First-principles data

According to r2SCAN+rVV10, a top La atom (originally bonded to 8 Cl) carrying 2 CH3COO (the surface has 2 Cl fewer) on LaCl$_3$(10$\bar{1}$0) (1.96 nm² cell) has a Bader charge of the La atom of 2.20 e, a total Bader charge of the ligands of -1.44 e, an outward relaxation of the La atom of -0.06 angstrom, a shortest lanthanum–surface bond length of 2.90 angstrom and a number of surface bonds retained by the La atom of 6.